DFT results

DFT-r2SCAN run on HfRh2Sc (#225), point defect V_Rh^×, μ_Rh at the Rh-rich limit finished: defect formation enthalpy ΔHf = 2.00 eV
r2SCAN+rVV10 run on CaO2V (#166), point defect Vac_V^×, μ_V at the V-rich limit finished: defect formation enthalpy ΔHf = 1.68 eV
DFT-r2SCAN run on Bi8O27Rh8 (#115), point defect V_O^×, μ_O at the O-rich limit finished: defect formation enthalpy ΔHf = 2.26 eV
DFT-r2SCAN run on BaGa2GeS6 (#1), point defect V_S^×, μ_S at the S-rich limit finished: defect formation enthalpy ΔHf = 1.69 eV
DFT-r2SCAN run on YNiSi (Pnma), neutral Ni vacancy, Ni-rich finished: defect formation enthalpy ΔHf = 1.62 eV
r2SCAN+rVV10 run on InNbO8Te2 (#29), point defect V_O^×, μ_O at the O-rich limit finished: defect formation enthalpy ΔHf = 3.35 eV
DFT-r2SCAN run on Sc3AlN2 (P63/mmc), neutral N vacancy, N-rich finished: defect formation enthalpy ΔHf = 4.90 eV
DFT-r2SCAN run on CaFeLaO6Ti (#7), point defect V_O^×, μ_O at the O-rich limit finished: defect formation enthalpy ΔHf = 4.61 eV
DFT-r2SCAN run on Ag2BeGeS4 (#82), point defect V_S^×, μ_S at the S-rich limit finished: defect formation enthalpy ΔHf = 1.93 eV
DFT-r2SCAN run on C5Hf6N (#12), point defect V_N^×, μ_N at the N-rich limit finished: defect formation enthalpy ΔHf = 3.63 eV
r2SCAN+rVV10 run on Ga4GeSb2Te (#82), point defect V_Ga^×, μ_Ga at the Ga-rich limit finished: defect formation enthalpy ΔHf = 2.23 eV
DFT (LDA) run on GaPd (#198), point defect V_Pd^×, μ_Pd at the Pd-rich limit finished: defect formation enthalpy ΔHf = 1.82 eV
DFT-r2SCAN run on Fe5Pd7 (#12), point defect V_Fe^×, μ_Fe at the Fe-rich limit finished: defect formation enthalpy ΔHf = 1.36 eV
DFT-r2SCAN run on Fe2GeNTb (#63), point defect V_N^×, μ_N at the N-rich limit finished: defect formation enthalpy ΔHf = 3.16 eV
r2SCAN+rVV10 run on LiAgGa2S4 (I-4), neutral Ag vacancy, Ag-rich finished: defect formation enthalpy ΔHf = 1.45 eV
DFT-r2SCAN run on SrPdIn4 (Cmcm), neutral In vacancy, In-rich finished: defect formation enthalpy ΔHf = 1.06 eV
DFT-r2SCAN run on natisite-type Li2O5SiTi, point defect V_O^×, μ_O at the O-rich limit finished: defect formation enthalpy ΔHf = 6.27 eV
r2SCAN+rVV10 run on Ba4O3 (#166), point defect V_O^×, μ_O at the O-rich limit finished: defect formation enthalpy ΔHf = 6.16 eV
DFT-r2SCAN run on ordered Sr0.75Ca0.25HfO3 (#6), point defect V_Hf^×, μ_Hf at the Hf-rich limit finished: defect formation enthalpy ΔHf = 16.43 eV
r2SCAN+rVV10 run on ordered Cd0.2Zn0.8Se (#82), point defect V_Se^×, μ_Se at the Se-rich limit finished: defect formation enthalpy ΔHf = 3.43 eV
DFT-r2SCAN run on O13V7 (#2), point defect Vac_O^×, μ_O at the O-rich limit finished: defect formation enthalpy ΔHf = 3.51 eV
DFT-r2SCAN run on PbSb2O6-type CaO6Sb2, point defect V_Ca^×, μ_Ca at the Ca-rich limit finished: defect formation enthalpy ΔHf = 13.05 eV
DFT-r2SCAN run on CSiV2 (#194), point defect Vac_Si^×, μ_Si at the Si-rich limit finished: defect formation enthalpy ΔHf = 1.23 eV
DFT-r2SCAN run on AlN2Zr3 (#194), point defect V_N^×, μ_N at the N-rich limit finished: defect formation enthalpy ΔHf = 3.95 eV
DFT-r2SCAN run on Ga2Mg2Se5 (#164), point defect V_Se^×, μ_Se at the Se-rich limit finished: defect formation enthalpy ΔHf = 1.74 eV
DFT-r2SCAN run on AlC2V3 (#194), point defect Vac_Al^×, μ_Al at the Al-rich limit finished: defect formation enthalpy ΔHf = 2.64 eV
DFT-r2SCAN run on Co5Ni7 (#123), point defect V_Ni^×, μ_Ni at the Ni-rich limit finished: defect formation enthalpy ΔHf = 1.58 eV
DFT-r2SCAN run on AlCo6Si (#123), point defect V_Co^×, μ_Co at the Co-rich limit finished: defect formation enthalpy ΔHf = 1.21 eV
r2SCAN+rVV10 run on Cu2In2S5Zn (#122), point defect V_Cu^×, μ_Cu at the Cu-rich limit finished: defect formation enthalpy ΔHf = 0.78 eV
r2SCAN+rVV10 run on Ag2GeHgS4 (#7), point defect V_Ag^×, μ_Ag at the Ag-rich limit finished: defect formation enthalpy ΔHf = 0.83 eV
DFT-r2SCAN run on Cu6NbO8 (I422), neutral O vacancy, O-rich finished: defect formation enthalpy ΔHf = 1.33 eV
DFT-r2SCAN run on Ga2Nd3Ni6 (#229), point defect V_Ni^×, μ_Ni at the Ni-rich limit finished: defect formation enthalpy ΔHf = 1.10 eV